Task: estimate the r²SCAN+rVV10//rev-vdW-DF2 result for solid Cr(thd)2(bipy) (molecular crystal, space group Pbcn, 4 formula units per primitive cell) (remark: the same calculation in rev-vdW-DF2 missed its lab check on differences between like compounds).
Answer: static sublimation energy without vibrational contributions 176.7 kJ/mol and estimated sublimation enthalpy ΔH$_{sub}$ at 298 K (static ΔE$_{sub}$ − 2RT) 171.7 kJ/mol

Q: What does r²SCAN-D4//rev-vdW-DF2 give for the SbBr$_3$ crystal (molecular crystal, space group Pnma, 4 formula units per primitive cell) (remark: the same calculation in rev-vdW-DF2 missed its lab check on differences between like compounds)?
A: The static sublimation energy without vibrational contributions is 72.0 kJ/mol, the ΔH$_{subl}$ at T = 298 K is 67.2 kJ/mol and the D4 London dispersion contribution to the sublimation energy (no vibrations) is 36.3 kJ/mol.

Q: What does PBE0-D4//rev-vdW-DF2 give for solid Sn(C5H8NS2)(tBu)2Cl (C5H8NS2 has SMILES S=C([S-])N1CCCC1) (molecular crystal, space group P21/c, 8 formula units per primitive cell, an ordered model of a disordered crystal) (remark: the same calculation in rev-vdW-DF2 missed its lab check on differences between like compounds)?
A: The static sublimation energy without vibrational contributions is 119.0 kJ/mol, the estimated sublimation enthalpy ΔH$_{sub}$ at 298 K (static ΔE$_{sub}$ − 2RT) is 114.1 kJ/mol and the D4 London dispersion contribution to the sublimation energy (no vibrations) is 123.6 kJ/mol.

Task: estimate the r²SCAN+rVV10//rev-vdW-DF2 result for the sublimation of crystalline CdBr$_2$ as intact molecules (layered structure, space group P63mc, 2 formula units per primitive cell) (remark: the same calculation in rev-vdW-DF2 missed its lab check on differences between like compounds).
Answer: static sublimation energy without vibrational contributions 180.2 kJ/mol and ΔH$_{subl}$ at T = 298 K 176.7 kJ/mol

Q: What does PBE0-D4//rev-vdW-DF2 give for the sublimation 1/2 In2(C7H16NO)2(tBu)4(s) → InC15H34NO(g) (C7H16NO has SMILES CC(C)(C)NCCC[O-]) (molecular crystal, space group C2/c, 4 formula units per primitive cell, hypothetical packing copied from the Ga analogue, an ordered model of a disordered crystal) (remark: the same calculation in rev-vdW-DF2 missed its lab check on differences between like compounds)?
A: The static sublimation energy without vibrational contributions is 117.0 kJ/mol and the estimated sublimation enthalpy ΔH$_{sub}$ at 298 K (static ΔE$_{sub}$ − 2RT) is 112.0 kJ/mol.

Q: What does r²SCAN-D4//rev-vdW-DF2 give for solid Hf(C11H20N3)(iPr-guan)(NMe2)2 (C11H20N3 has SMILES CC(C)(C)n1ccn(C(C)(C)C)c1=[N-]) (molecular crystal, space group P212121, 4 formula units per primitive cell, hypothetical packing copied from the Ti analogue) (remark: the same calculation in rev-vdW-DF2 missed its lab check on differences between like compounds)?
A: The static sublimation energy without vibrational contributions is 127.9 kJ/mol, the estimated sublimation enthalpy ΔH$_{sub}$ at 298 K (static ΔE$_{sub}$ − 2RT) is 122.9 kJ/mol and the D4 London dispersion contribution to the sublimation energy (no vibrations) is 93.5 kJ/mol.

Task: estimate the r²SCAN-D4//rev-vdW-DF2 result for solid Cr(C13H15)2 (C13H15 has SMILES CC(C)(C)[c-]1ccc2ccccc21) (molecular crystal, space group P21/c, 2 formula units per primitive cell) (remark: the same calculation in rev-vdW-DF2 missed its lab check on differences between like compounds).
Answer: static sublimation energy without vibrational contributions 130.7 kJ/mol, ΔH$_{subl}$ at T = 298 K 126.8 kJ/mol and D4 London dispersion contribution to the sublimation energy (no vibrations) 89.5 kJ/mol

Task: estimate the rev-vdW-DF2 result for solid Pt(C8H11O2)2 (C8H11O2 has SMILES CC(=O)C1=C([O-])CCCC1) (molecular crystal, space group Pbca, 4 formula units per primitive cell, hypothetical packing copied from the Pd analogue) (remark: this method missed its lab check on differences between like compounds; this functional's sublimation energies depend on the pseudopotentials).
Answer: static sublimation energy without vibrational contributions 169.5 kJ/mol, estimated sublimation enthalpy ΔH$_{sub}$ at 298 K (static ΔE$_{sub}$ − 2RT) 164.5 kJ/mol, E(unrelaxed isolated molecule) − E(crystal per molecule) 172.2 kJ/mol and negative of the monomer deformation energy in the crystal (−E$_{def}$) -2.8 kJ/mol

Task: estimate the rev-vdW-DF2 result for solid Zr(C15H28N3)2(NMe2)2 (C15H28N3 has SMILES CN(C)C(=NC1CCCCC1)[N-]C1CCCCC1) (molecular crystal, space group P21/c, 4 formula units per primitive cell) (remark: this method missed its lab check on differences between like compounds; this functional's sublimation energies depend on the pseudopotentials).
Answer: static sublimation energy without vibrational contributions 192.2 kJ/mol, estimated sublimation enthalpy ΔH$_{sub}$ at 298 K (static ΔE$_{sub}$ − 2RT) 187.3 kJ/mol, E(unrelaxed isolated molecule) − E(crystal per molecule) 201.2 kJ/mol and negative of the monomer deformation energy in the crystal (−E$_{def}$) -9.0 kJ/mol

Q: What does r²SCAN-D4//rev-vdW-DF2 give for solid Li(C12H25Si2)(tmeda) (C12H25Si2 has SMILES C[Si](C)(C)C1=C[C-]([Si](C)(C)C)CCC1) (molecular crystal, space group Pna21, 4 formula units per primitive cell, an ordered model of a disordered crystal) (remark: the same calculation in rev-vdW-DF2 missed its lab check on differences between like compounds)?
A: The static sublimation energy without vibrational contributions is 111.8 kJ/mol, the estimated sublimation enthalpy ΔH$_{sub}$ at 298 K (static ΔE$_{sub}$ − 2RT) is 106.8 kJ/mol and the D4 London dispersion contribution to the sublimation energy (no vibrations) is 77.4 kJ/mol.

Q: What does rev-vdW-DF2 give for solid TiZr(C5H11NO2)3(C3H7O)2 (C5H11NO2 has SMILES CN(CC[O-])CC[O-], C3H7O has SMILES CCC[O-]) (molecular crystal, space group C2/c, 4 formula units per primitive cell, an ordered model of a disordered crystal) (remark: this method missed its lab check on differences between like compounds; this functional's sublimation energies depend on the pseudopotentials)?
A: The static sublimation energy without vibrational contributions is 175.7 kJ/mol, the estimated sublimation enthalpy ΔH$_{sub}$ at 298 K (static ΔE$_{sub}$ − 2RT) is 170.7 kJ/mol, the E(unrelaxed isolated molecule) − E(crystal per molecule) is 194.9 kJ/mol and the negative of the monomer deformation energy in the crystal (−E$_{def}$) is -19.2 kJ/mol.

Q: What does rev-vdW-DF2 give for solid Y(C9H15O2)3(bipy) (C9H15O2 has SMILES CC(C)C(=O)C=C([O-])C(C)C) (molecular crystal, space group P-1, 4 formula units per primitive cell, hypothetical packing copied from the Er analogue) (remark: this method missed its lab check on differences between like compounds; this functional's sublimation energies depend on the pseudopotentials)?
A: The static sublimation energy without vibrational contributions is 191.6 kJ/mol, the estimated sublimation enthalpy ΔH$_{sub}$ at 298 K (static ΔE$_{sub}$ − 2RT) is 186.6 kJ/mol, the E(unrelaxed isolated molecule) − E(crystal per molecule) is 213.9 kJ/mol and the negative of the monomer deformation energy in the crystal (−E$_{def}$) is -22.4 kJ/mol.

Q: What does r²SCAN-D4//rev-vdW-DF2 give for solid Sc(C12H19N2)(C5H5)2 (C12H19N2 has SMILES CC(C)N=C([N-]C(C)C)C1=CC=CC1) (molecular crystal, space group P21/c, 4 formula units per primitive cell, hypothetical packing copied from the Y analogue) (remark: the same calculation in rev-vdW-DF2 missed its lab check on differences between like compounds)?
A: The static sublimation energy without vibrational contributions is 120.3 kJ/mol, the estimated sublimation enthalpy ΔH$_{sub}$ at 298 K (static ΔE$_{sub}$ − 2RT) is 115.3 kJ/mol and the D4 London dispersion contribution to the sublimation energy (no vibrations) is 81.5 kJ/mol.

Q: What does PBE0-D4//rev-vdW-DF2 give for solid Co(C12H28NP2Se2)2 (C12H28NP2Se2 has SMILES CC(C)P(=[Se])(N=P([Se-])(C(C)C)C(C)C)C(C)C) (molecular crystal, space group P-1, 2 formula units per primitive cell) (remark: the same calculation in rev-vdW-DF2 missed its lab check on differences between like compounds)?
A: The static sublimation energy without vibrational contributions is 182.9 kJ/mol, the estimated sublimation enthalpy ΔH$_{sub}$ at 298 K (static ΔE$_{sub}$ − 2RT) is 178.0 kJ/mol and the D4 London dispersion contribution to the sublimation energy (no vibrations) is 205.7 kJ/mol.

Task: estimate the r²SCAN+rVV10//rev-vdW-DF2 result for solid Sc(C12H24N3)3 (C12H24N3 has SMILES CC(C)N=C([N-]C(C)C)N1CCCCC1) (molecular crystal, space group P-1, 2 formula units per primitive cell, hypothetical packing copied from the Ce analogue) (remark: the same calculation in rev-vdW-DF2 missed its lab check on differences between like compounds).
Answer: static sublimation energy without vibrational contributions 183.7 kJ/mol and estimated sublimation enthalpy ΔH$_{sub}$ at 298 K (static ΔE$_{sub}$ − 2RT) 178.7 kJ/mol

Q: What does rev-vdW-DF2 give for solid C3H9B3Cl9N3Si3 (SMILES Cl[Si](Cl)(Cl)CB1NB(C[Si](Cl)(Cl)Cl)NB(C[Si](Cl)(Cl)Cl)N1) (molecular crystal, space group R3c, 2 formula units per primitive cell) (remark: this method missed its lab check on differences between like compounds; this functional's sublimation energies depend on the pseudopotentials)?
A: The static sublimation energy without vibrational contributions is 156.4 kJ/mol, the ΔH$_{subl}$ at T = 298 K is 152.1 kJ/mol, the E(unrelaxed isolated molecule) − E(crystal per molecule) is 163.9 kJ/mol and the negative of the monomer deformation energy in the crystal (−E$_{def}$) is -7.5 kJ/mol.

Q: What does PBE0-D4//rev-vdW-DF2 give for the sublimation 1/4 Cu4(C6H14PSe2)4(s) → CuC6H14PSe2(g) (C6H14PSe2 has SMILES CC(C)P(=[Se])([Se-])C(C)C) (molecular crystal, space group P21/c, 4 formula units per primitive cell) (remark: the same calculation in rev-vdW-DF2 missed its lab check on differences between like compounds)?
A: The static sublimation energy without vibrational contributions is 218.5 kJ/mol and the estimated sublimation enthalpy ΔH$_{sub}$ at 298 K (static ΔE$_{sub}$ − 2RT) is 213.5 kJ/mol.

Q: What does r²SCAN+rVV10//rev-vdW-DF2 give for solid Sr(diglyme)(C2H12B2N)2 (C2H12B2N has SMILES [BH3-][N+]([BH3-])(C)C) (molecular crystal, space group Pnma, 4 formula units per primitive cell, hypothetical packing copied from the Ca analogue) (remark: the same calculation in rev-vdW-DF2 missed its lab check on differences between like compounds)?
A: The static sublimation energy without vibrational contributions is 146.0 kJ/mol and the estimated sublimation enthalpy ΔH$_{sub}$ at 298 K (static ΔE$_{sub}$ − 2RT) is 141.0 kJ/mol.

Q: What does r²SCAN+rVV10//rev-vdW-DF2 give for solid Lu(C13H28N3)3 (C13H28N3 has SMILES CC(C)N=C([N-]C(C)C)N(C(C)C)C(C)C) (molecular crystal, space group P21/c, 4 formula units per primitive cell, hypothetical packing copied from the Ce analogue) (remark: the same calculation in rev-vdW-DF2 missed its lab check on differences between like compounds)?
A: The static sublimation energy without vibrational contributions is 186.8 kJ/mol and the estimated sublimation enthalpy ΔH$_{sub}$ at 298 K (static ΔE$_{sub}$ − 2RT) is 181.8 kJ/mol.

Task: estimate the r²SCAN-D4//rev-vdW-DF2 result for solid Y(C9H15O2)3(phen) (C9H15O2 has SMILES CC(C)C(=O)C=C([O-])C(C)C) (molecular crystal, space group P21/c, 4 formula units per primitive cell, hypothetical packing copied from the Dy analogue) (remark: the same calculation in rev-vdW-DF2 missed its lab check on differences between like compounds).
Answer: static sublimation energy without vibrational contributions 177.7 kJ/mol, estimated sublimation enthalpy ΔH$_{sub}$ at 298 K (static ΔE$_{sub}$ − 2RT) 172.8 kJ/mol and D4 London dispersion contribution to the sublimation energy (no vibrations) 129.4 kJ/mol

Q: What does PBE0-D4//rev-vdW-DF2 give for solid Ti(C12H28N2Si2)2 (C12H28N2Si2 has SMILES C[Si](C)(C)[N-]C1CCCCC1[N-][Si](C)(C)C) (molecular crystal, space group P31, 3 formula units per primitive cell, hypothetical packing copied from the Zr analogue) (remark: the same calculation in rev-vdW-DF2 missed its lab check on differences between like compounds)?
A: The static sublimation energy without vibrational contributions is 122.1 kJ/mol, the estimated sublimation enthalpy ΔH$_{sub}$ at 298 K (static ΔE$_{sub}$ − 2RT) is 117.2 kJ/mol and the D4 London dispersion contribution to the sublimation energy (no vibrations) is 147.5 kJ/mol.

Task: estimate the PBE0-D4//rev-vdW-DF2 result for solid Ga(C14H23N2O2)(Me)2 (C14H23N2O2 has SMILES CC(C1=NC(C(C)C)CO1)=C1[N-]C(C(C)C)CO1) (molecular crystal, space group P212121, 8 formula units per primitive cell, hypothetical packing copied from the Al analogue) (remark: the same calculation in rev-vdW-DF2 missed its lab check on differences between like compounds).
Answer: static sublimation energy without vibrational contributions 105.3 kJ/mol, estimated sublimation enthalpy ΔH$_{sub}$ at 298 K (static ΔE$_{sub}$ − 2RT) 100.4 kJ/mol and D4 London dispersion contribution to the sublimation energy (no vibrations) 114.2 kJ/mol

Task: estimate the r²SCAN+rVV10//rev-vdW-DF2 result for solid V(C8H11)2 (C8H11 has SMILES CC1(C)C=C[CH-]C=C1) (molecular crystal, space group P21/c, 4 formula units per primitive cell) (remark: the same calculation in rev-vdW-DF2 missed its lab check on differences between like compounds).
Answer: static sublimation energy without vibrational contributions 97.4 kJ/mol and estimated sublimation enthalpy ΔH$_{sub}$ at 298 K (static ΔE$_{sub}$ − 2RT) 92.4 kJ/mol

Q: What does PBE0-D4//rev-vdW-DF2 give for solid Hf(C8H16NO)4 (C8H16NO has SMILES CC(C)N=C([O-])C(C)(C)C) (molecular crystal, space group Cc, 2 formula units per primitive cell, hypothetical packing copied from the Zr analogue) (remark: the same calculation in rev-vdW-DF2 missed its lab check on differences between like compounds)?
A: The static sublimation energy without vibrational contributions is 127.4 kJ/mol, the ΔH$_{subl}$ at T = 298 K is 123.9 kJ/mol and the D4 London dispersion contribution to the sublimation energy (no vibrations) is 157.3 kJ/mol.